Simulation summary

PBE run on CaCoH3 [Pm-3m] finished: maximum local magnetic moment = 1.10 μ_B, saturation magnetization = 0.00 T, lowest energy among non-FM spin configurations, referenced to FM = -103 meV per magnetic atom